Calculated properties

HSE06 + transition-state theory with r2SCAN prefactors predicts that H interstitial defect in a low-density amorphous InGaZnO$_4$ network (4.75 g cm⁻³) (sample mean) (remark: a learned potential made the glass; the activation energy is too high, to judge by measurements) has an effective activation energy of defect diffusion, charge state +1, 100 to 400 °C of 1.51 eV.